With PBEsol, we obtain for Au2 Ba2 Se1 Te2 (space group C2/m, #12) a V/N of 34.3 Å³ per atom.
Calculations on Au1 Y4 Zn1 (space group P4/mmm, #123) (+2.4% biaxial strain in the (001) plane) with r2SCAN yield a V/N of 27.5 Å³ per atom.